{"compound": "Y4CNO2", "space_group": "I4/mmm", "system": "neutral N vacancy, 32-atom cell", "method": "DFT-PBEsol", "D(E) averaged from about 0.4 eV below to about 0.4 eV above E_F [states/eV per atom]": 0.244}
{"compound": "CsGeO6I", "space_group": "P312", "system": "V_O[0] center, supercell size: 27 atoms, reference: pure elements", "method": "DFT (LDA)", "remark": "doubtful: it includes the strain energy of another functional's geometry", "E_f [eV]": 1.26}
{"compound": "Sr6MgAg", "space_group": "I4/mmm", "method": "SOGGA", "D(E) averaged from about 0.2 eV below to about 0.2 eV above E_F [states/eV per atom]": 1.081}
{"compound": "Hf3ZnGa3 (001) surface", "space_group": "C2/m", "system": "thickness t = 12.3 Å", "method": "WC", "D(E) averaged from about 0.2 eV below to about 0.2 eV above E_F [states/eV per atom]": 0.601}
{"compound": "LaAuN", "space_group": "P4/nmm", "system": "neutral Au vacancy, 24-atom cell", "method": "SCAN", "D(E) averaged from about 0.4 eV below to about 0.4 eV above E_F [states/eV per atom]": 0.219}
{"compound": "Zr4C2N", "space_group": "Cmmm", "method": "DFT (r2SCAN)", "C–neighbour distance averaged over the 6 closest atoms [Å]": 2.338}
{"compound": "Sr2Au2Sb", "space_group": "P4/mbm", "method": "SOGGA", "D(E) averaged from about 0.4 eV below to about 0.4 eV above E_F [states/eV per atom]": 0.421}
{"compound": "Cu3Au-type NbIr3", "method": "DFT-PBEsol", "formation energy [eV/atom]": -0.62}
{"compound": "Nb10Ge7", "space_group": "P-31m", "system": "neutral H interstitial, 34-atom cell", "method": "DFT-PBEsol", "D(E) averaged from about 0.4 eV below to about 0.4 eV above E_F [states/eV per atom]": 0.507}
{"compound": "ordered In0.4Ga0.6P (100) surface", "space_group": "I-4m2", "system": "thickness t = 5.9 Å", "method": "hybrid DFT (HSE06)", "surface energy [J m-2]": 0.82}
{"compound": "KMoPO5Cl", "space_group": "P4/nmm", "system": "(100) surface, 6.4 Å film", "method": "DFT (LDA)", "ionization energy [eV]": 4.76}
{"compound": "Cs2TcCl4I2", "space_group": "I4/mmm", "system": "V_Cs[0] center, supercell size: 36 atoms, reference: pure elements", "method": "hybrid DFT (HSE06)", "remark": "doubtful: it includes the strain energy of another functional's geometry", "E_f [eV]": 4.05}
{"compound": "Nb2W2S5Te3", "space_group": "P3m1", "system": "Bi_Nb center (site 2 of 2), substitution level 1/6", "method": "DFT (LDA)", "D(E) averaged from about 0.4 eV below to about 0.4 eV above E_F [states/eV per atom]": 0.486}
{"compound": "SnS (100) surface", "space_group": "I4/m", "system": "thickness t = 11.1 Å", "method": "hybrid DFT (HSE06)", "average nearest-neighbor distance [Å]": 2.575, "film thickness (nucleus to nucleus) [Å]": 8.728, "smallest interatomic separation [Å]": 2.565}
{"compound": "Zr4Ta2C5", "space_group": "C2/m", "system": "Ge_C center (site 2 of 3), substitution level 1/15", "method": "DFT (r2SCAN)", "unit-cell parameter a [Å]": 5.810, "lattice constant b [Å]": 9.839, "cell parameter along the c axis [Å]": 5.730, "average distance from the dopant site to its 6 nearest neighbors [Å]": 2.503, "atomic volume change ΔΩ/Ω_0 [%]": 3.412}
{"compound": "Cs2CaCl2IBr", "space_group": "Cmcm", "method": "PET-OMAD-S (machine-learned potential)", "polycrystalline shear wave velocity [km/s]": 1.407, "θ_D from the mean sound velocity [K]": 139.5}
{"compound": "Be3N2", "system": "(10-10) film, about 7 Å thick, with Mg for the outermost Be", "method": "DFT-PBEsol", "conduction band minimum below the vacuum level [eV]": 2.28}
{"compound": "Rh2InSn (100) surface", "space_group": "I4/mmm", "system": "thickness t = 4.4 Å", "method": "WC", "D(E) averaged from about 0.2 eV below to about 0.2 eV above E_F [states/eV per atom]": 0.939}
{"compound": "Ba2MgS2I2 (100) surface", "space_group": "I4/mmm", "system": "thickness t = 9.9 Å", "method": "HISS", "calculated smallest direct gap [eV]": 4.222}
{"compound": "ScIrO4", "space_group": "P21/c", "system": "(001) surface, 10.5 Å film", "method": "HISS", "remark": "doubtful", "calculated smallest direct gap [eV]": 0.461}
{"compound": "K2AgBr5", "space_group": "I4mm", "method": "DFT-PBEsol", "remark": "doubtful: the gap is so narrow that the bands may be inverted", "hole effective mass (harmonic mean over directions) [m₀]": 0.220}
{"compound": "PdNiP", "system": "(100)-oriented film, roughly 14 angstroms thick, using the ordered phase's crystallographic axes, outermost nickel atoms replaced by platinum", "method": "hybrid DFT (HSE06)", "vacuum work function [eV]": 5.34}
{"compound": "Hf2Ge", "space_group": "I4/mcm", "method": "SOGGA11", "D(E) averaged from about 0.4 eV below to about 0.4 eV above E_F [states/eV per atom]": 0.431}
{"compound": "Ca2AlSi (010) surface", "space_group": "Amm2", "system": "thickness t = 11.1 Å", "method": "r²SCAN+D3(BJ)-ATM", "remark": "doubtful: the smearing may have much effect on the result", "vacuum work function [eV]": 3.38}
{"compound": "Ag2GeSTe2 (100) surface", "space_group": "Cmc2_1", "system": "thickness t = 13.0 Å", "method": "hybrid DFT (HSE06)", "surface energy [J m-2]": 0.07}
{"compound": "Ag2CuAlSe4", "space_group": "I-4", "system": "V_Ag[0] center (site 1 of 2), supercell size: 32 atoms, reference: pure elements", "method": "MACE-MPA-0 (machine-learned potential)", "E_f [eV]": 0.89}
{"compound": "MnFe2", "space_group": "Fmmm", "system": "(001) surface, 17.9 Å film", "method": "WC", "D(E) averaged from about 0.2 eV below to about 0.2 eV above E_F [states/eV per atom]": 1.210, "spin polarisation near the Fermi level [%]": 35.65, "maximum local spin moment [μ_B]": 2.172}
{"compound": "AgAuGa2Se4", "space_group": "I-4", "system": "Na_Ag center, substitution level 1/5", "method": "hybrid DFT (HSE06)", "calculated maximum bandgap in the neighbourhood of the Fermi energy [eV]": 1.031, "calculated occupied-unoccupied gap [eV]": 1.031}
{"compound": "SrTa4O11", "space_group": "P6322", "system": "C substituting for O (site 3 of 3), 1 in 22", "method": "DFT-PBEsol", "total spin moment per cell [μ_B]": 2, "maximum local spin moment [μ_B]": 1.031}
{"compound": "InGa4BP6", "space_group": "P1", "system": "Pb_Ga center (site 1 of 4), substitution level 1/8", "method": "hybrid DFT (HSE06)", "calculated occupied-unoccupied gap [eV]": 0.000}
{"compound": "AgCu3", "space_group": "P4/mmm", "method": "DFT (r2SCAN)", "unit-cell parameter a [Å]": 2.745, "cell parameter along the c axis [Å]": 13.73}
{"compound": "TiAlIr2Co8", "space_group": "P-4m2", "method": "DFT (r2SCAN)", "remark": "doubtful", "cell volume per atom [Å³ per atom]": 12.1}